Calculated properties

Co2CuAl2 (space group P3m1) by PBEsol → E_f -0.18 eV atom⁻¹
Li2TaNbO6 (space group R3), ordered, space group R3, 70% unlike pairs by r2SCAN+rVV10 → calculated band gap E_g 3.98 eV